Simulation summary

Al9Pt2Ba [I4_1/amd] by r2SCAN => first-neighbor distance r(Pt–Al) 2.61 Å, first-neighbor distance r(Ba–Al) 3.44 Å
Sc2Sr3O5Cl2 [I4/mmm] by r²SCAN + SOC => spin-orbit-induced spin splitting in the valence band 0.00 meV, linear-in-k valence-band spin-splitting parameter 0.00 eV Å, energy separation of the spin-split conduction bands 0.00 meV, spin-splitting coefficient α for conduction electrons 0.00 eV Å
LaCu7Zn5 [Imm2] by r2SCAN => ε2^inter(3 eV) 9.0, ε2^inter(5 eV) 6.3
CuBiS [Pnma] by HSE06 => computed energy band gap 0.4 eV